{"compound": "hexagonal BaAs", "space_group": "P6̄2m", "method": "r2SCAN meta-GGA", "Debye mean of the sound speeds [km/s]": 2.14, "highest sound speed in any direction [km/s]": 3.60, "lowest sound speed in any direction [km/s]": 1.75, "acoustic impedance of a polycrystal [MRayl]": 17.0, "least lattice thermal conductivity at 300 K by Cahill's model [W/(m K)]": 0.36}